Calculated properties

Sc5Ru4In(110) (P4/mmm), film thickness 6.8 Å by r2SCAN+D3(BJ)-ATM -> specific surface energy 2.10 J/m²
TaMoSi2C4 (P3m1), (11-20) surface, 6.3 Å film by r²SCAN -> specific surface energy 2.15 J/m²
LuAgTe2 (P-421m), (100) surface, 10.3 Å film by HSE06 -> specific surface energy 0.41 J/m²
La4Sc(101) (I4/mmm), film thickness 7.2 Å by r2SCAN+SOC (remark: doubtful: it includes the strain energy of another functional's geometry) -> specific surface energy 0.93 J/m²
LaTiO3 (C2/m), (001) surface, 11.7 Å film by AM05 (remark: doubtful: it includes the strain energy of another functional's geometry) -> specific surface energy 1.62 J/m²
Ag3Cu(10-10) (P63/mmc), film thickness 9.7 Å by PET-OMAD-S (machine-learned potential) -> specific surface energy 1.10 J/m²
RbScTe2(11-20) (R-3m), film thickness 10.6 Å by r2SCAN+D3(BJ)-ATM -> specific surface energy 0.50 J/m²
ordered Rb0.8K0.2F(110) (I4/m), film thickness 12.4 Å by r2SCAN+rVV10 (remark: doubtful: it includes the strain energy of another functional's geometry) -> specific surface energy 0.37 J/m²
Co2Pt(100) (Pnma), film thickness 5.1 Å by LDA (remark: doubtful: it includes the strain energy of another functional's geometry) -> specific surface energy 2.98 J/m²
Ca2Zn3Al(010) (Cm), film thickness 4.5 Å by PBEsol -> specific surface energy 1.01 J/m²
TaNb2W8(001) (C2/m), film thickness 13.7 Å by r²SCAN -> specific surface energy 3.68 J/m²
Ca2SnS4(100) (Pbam), film thickness 7.0 Å by r²SCAN -> specific surface energy 0.93 J/m²
LaPd4Sn2(100) (P42/mnm), film thickness 12.0 Å by HSE06 (remark: doubtful: it includes the strain energy of another functional's geometry) -> specific surface energy 1.29 J/m²
YInSe2(11-20) (R3m), film thickness 4.0 Å by r2SCAN+SOC (remark: doubtful: it includes the strain energy of another functional's geometry) -> specific surface energy 0.46 J/m²
Sr2Pt2Sn(100) (C2/c), film thickness 9.8 Å by HISS (remark: doubtful: it includes the strain energy of another functional's geometry) -> specific surface energy 0.77 J/m²
hcp Co(0001) (P63/mmc), film thickness 17.9 Å by HSE06 (remark: doubtful: it includes the strain energy of another functional's geometry) -> specific surface energy 0.54 J/m² [experiment: Co (β (HCP), P63/mmc): mean surface energy 2.1 J/m²]
V4Cr2Mn3 (P-3m1), (11-20) surface, 8.0 Å film by PBEsol -> specific surface energy 3.35 J/m²
monoclinic AlNbO4(110) (C2/m), film thickness 10.7 Å by PBEsol -> specific surface energy 0.91 J/m²
VSn2 (I4/mcm), (101) surface, 4.1 Å film by HSE06 (remark: doubtful: it includes the strain energy of another functional's geometry) -> specific surface energy 0.82 J/m²
rocksaline MgMoN2(11-20), film thickness 5.8 Å by MACE-MPA-0 (machine-learned potential) -> specific surface energy 2.05 J/m²
orthorhombic AgInSe2(010), film thickness 17.1 Å by LAK (remark: doubtful: it includes the strain energy of another functional's geometry) -> specific surface energy 0.37 J/m²
Au2CuSn3(100) (C2/m), film thickness 19.5 Å by r²SCAN -> specific surface energy 0.84 J/m²
Ti5Co4Cu(110) (P4/mmm), film thickness 8.3 Å by EAM (force field) -> specific surface energy 1.68 J/m²
Ac2S2Te(11-20) (P-3m1), film thickness 9.7 Å by HISS (remark: doubtful: it includes the strain energy of another functional's geometry) -> specific surface energy 0.69 J/m²